Computed values

Mn3SiC (Cmcm) by DFT (r2SCAN) => volume 10.9 Å^3/atom
tetragonal praseodymium cadmium nitride (Pr3CdN) (I4/mcm), no spin by DFT (r2SCAN) => crystal density 7.00 g/cm^3, DOS at EF 0.302 per eV per atom
Y3GaS6 (Cmc21) by r²SCAN+rVV10 => crystal density 3.88 g/cm^3, energy relative to competing phases -10 meV per atom, atomization energy per atom 5.48 eV atom⁻¹
rhombohedral InAsTe3 (01-18) surface (R3m) by r²SCAN+rVV10 => surface formation energy 0.33 J m⁻²
tetragonal intermetallic Nb8Ru (631) surface (I4/mmm) by DFT (r2SCAN) => electron work function 3.74 eV
hexagonal calcium carbide (CaC6) (P6_3/mmc) by DFT (r2SCAN) => crystal density 2.58 g/cm^3, energy relative to competing phases 36 meV per atom, atomization energy per atom 6.89 eV atom⁻¹, DOS at EF 0.21 per eV per atom
cubic lanthanum cobalt silicide (La3Co4Si4) (I-43m) by DFT (r2SCAN) => bulk modulus B0 104 GPa
rhombohedral Zn4TeS3 (R3m) by r²SCAN+rVV10 => lattice thermal conductivity along the a axis at 300 K from the Boltzmann transport equation with r2SCAN 12.79 W m⁻¹ K⁻¹, lattice thermal conductivity along the b axis at 300 K (BTE, r2SCAN) 12.79 W m⁻¹ K⁻¹, lattice contribution to the c-axis thermal conductivity at 300 K from Boltzmann transport theory at the r2SCAN level 8.93 W m⁻¹ K⁻¹, κ-weighted median phonon MFP (r2SCAN, BTE, 300 K) 158.4 nm, isotopically pure average lattice thermal conductivity at 300 K (r2SCAN, BTE) 12.02 W m⁻¹ K⁻¹, four-phonon scattering fraction for heat-carrying modes at 300 K from the Boltzmann transport equation with r2SCAN 15.0 %
trigonal calcium magnesium fluoride (CaMg2F6) (P-31m) by an optimally tuned hybrid => theoretical band gap Eg 13.30 eV
RbAlSi3O8 (P-1) by DFT (r2SCAN) => magnetization M 0.00 μ_B/atom
tetragonal zinc beryllium oxide (ZnBeO2) (I-42d) by evGW0 from r²SCAN => lowest direct quasiparticle bandgap at the evGW₀ level 5.82 eV
tetragonal silver zinc aluminum selenide (AgZn2AlSe4) (I-42m) by r²SCAN with the gap of HSE06, with independent particles => maximum principal index of refraction at λ = 1310 nm 2.49
tetragonal intermetallic NiCu2Zn (P4/mmm) by linear response in r²SCAN => electron-phonon coupling constant λ 0.12
orthorhombic sodium hafnium nitride (NaHf4N5) (Immm) by DFT (r2SCAN) => crystal density 11.45 g/cm^3, energy relative to competing phases 33 meV per atom, atomization energy per atom 6.78 eV atom⁻¹, DOS at EF 0.16 per eV per atom
cubic magnesium telluride (F-43m) by Boltzmann equation in r²SCAN => coherence fraction κC/(κP + κC) at 300 K from r2SCAN BTE calculations 0.63 %, κph anisotropy ratio (max/min, 300 K, r2SCAN-BTE) 1.00, lowest principal lattice thermal conductivity at 300 K from the phonon Boltzmann equation with r2SCAN force constants 18.18 W m⁻¹ K⁻¹, average phonon broadening relative to mode frequency at 300 K from the BTE with the r2SCAN functional 0.78 %, r2SCAN direction-averaged lattice thermal conductivity κL at 300 K 18.2 W m⁻¹ K⁻¹
VCrAs2 (Pmc21) by DFT (r2SCAN) (remark: only rough, in a semimetal) => ωp,mid/ωp,max (principal values) 0.55